Formula  Symmetry  Functional  Threshold energy for direct absorption of 1 per micrometer [eV]  Calculated offset of the absorption onset above the band gap [eV]  Threshold energy for direct absorption of 10 per micrometer [eV]  α at 589 nm (direct transitions only) [per μm]  Maximum theoretical PV efficiency for a 0.5-micrometer-thick absorber (direct absorption only) [%]
orthorhombic La₃YV₄O₁₆  C222, No. 21  r2SCAN shifted to the HSE06 gap  4.84  0.28  5.21  0.00  0.0
Li2Mg(SeO3)2  P-3  r2SCAN+rVV10 shifted to the HSE06 gap  5.77  0.41  6.13  0.00  0.0
orthorhombic Cd(NO₃)₂·4H₂O  Fdd2, No. 43  r2SCAN+rVV10 shifted to the HSE06 gap  5.76  0.07  6.78  0.00  0.0
tetragonal Na₅IBr₄  I4/mmm, No. 139  r2SCAN shifted to the HSE06 gap + SOC  4.92  0.25  6.11  0.00  0.0
orthorhombic CuSeO₃  Pbca, No. 61  r2SCAN shifted to the HSE06 gap  3.48  0.02  3.53  0.00  1.4
orthorhombic Ca₂TaN₃  Cmce, No. 64  r2SCAN shifted to the HSE06 gap  2.99  0.03  3.92  0.00  4.6
monoclinic CaBi₂F₈  C2/m, No. 12  r2SCAN shifted to the HSE06 gap + SOC  5.30  0.07  5.58  0.00  0.0
trigonal Fr₂UCl₆  P3̄m1, No. 164  r2SCAN+U shifted to the HSE06 gap  4.81  1.60  5.38  0.00  0.3
triclinic C₂₀H₁₆Cl₂N₂O₄Zn₂  P1̄, No. 2  r2SCAN+rVV10 shifted to the HSE06 gap  4.48  0.01  4.53  0.00  0.0
triclinic Se₂O₃F₂  P1̄, No. 2  r2SCAN+rVV10 shifted to the HSE06 gap  5.30  0.16  5.32  0.00  0.0
Cs4AuI2Br  P2/m  r2SCAN+rVV10 shifted to the HSE06 gap  4.03  0.06  4.11  0.00  0.0
rhombohedral K₂TiSi₃O₉  R3, No. 146  r2SCAN shifted to the HSE06 gap  5.38  0.05  5.41  0.00  0.0